Computed values

Calculations on InTi on amorphous HfO2 with r²SCAN with HSE06 band edges (remark: a learned potential made the glass; doubtful) yield a hole barrier of 4.149 eV. With r²SCAN+rVV10 with HSE06 band edges, we obtain for the Ba2ZrO4 (001)/cubic CdS (100) interface a valence offset (film less substrate) of -0.46 eV and a conduction offset (film less substrate) of 2.04 eV.